Simulation summary

* Mg6Zn3Cd [Cm]: r²SCAN (remark: doubtful: the cell and its end members may not have kept one structure) mixing energy relative to Mg3Zn2 and Mg3Cd2 in the Immm structure 6.989 meV atom⁻¹